DFT results

Calculations on cubic Li3TaTe4 (lithium tantalum telluride) in P-43m with CAM-B3LYP yield a calculated band gap E_g of 5.10 eV.
Calculations on WCuAl4 in P4/mmm with HSE06 yield a calculated band gap E_g of 0.00 eV.